DFT results

At the r²SCAN level, Zn_Pd in Cu9 Pd2 Rh1 in P4/mmm, No. 123 (1 out of 8) shows a density of states within about 0.4 eV of the Fermi level of 0.525 states/eV per atom.
At the rVV10 level, Cu_Ta in 2H-tantalum(IV) selenide in P63/mmc, No. 194 (1 out of 8) shows a substitution energy of 2.61 eV.
At the r²SCAN level, the (110) surface of CaYRh2 in P4/mmm (9.5 Å film) shows a density of states within about 0.2 eV of the Fermi level of 0.642 states/eV per atom.
At the HSE12s level, the ordered Ba0.75Sr0.25 (001) surface in Cmcm, No. 63 (13.7 Å thick film) (remark: doubtful: it includes the strain energy of another functional's geometry) shows a surface energy of 0.32 J/m2.
According to r²SCAN, As1 Ru1 Te1 in P21/c, No. 14 has a shortest distance between two atoms of 2.427 Å.
According to optB88-vdW, the Cl5 Cs2 Tl3 (010) surface in C2/m, No. 12 (9.1 Å thick film) has an ionization energy of 5.18 eV.
At the PBEsol level, Va_Y[0] (14-fold site) in Rh4 Y3 Zr1 in P4/mmm, No. 123 (32-atom simulation cell) shows a density of states within about 0.4 eV of the Fermi level of 0.533 states/eV per atom.
At the HSE06 level, Al1 Li1 Mo1 Os1 in F-43m, No. 216 shows a calculated band gap of 0.00 eV.